Crystal; Symmetry; System; Method; Remark; Electronic density of states near the Fermi level (within about 0.4 eV) [states/eV per atom]
WNbSe3Te; #156; -; r²SCAN+D3(BJ); doubtful: the average over energy may be far from the value at the Fermi level itself, and can even change the other way; 0.423
Pd2SrAs2; #139; neutral vacancy on the arsenic sublattice (V_As), 25-atom host supercell; DFT-PBEsol; -; 0.457
ordered Ta0.5Nb0.5C; #187; -; DFT-PBEsol; -; 0.388
PbSi5; #156; aluminum-on-lead substitution (Al_Pb), 1 out of 4; DFT-PBE; -; 0.110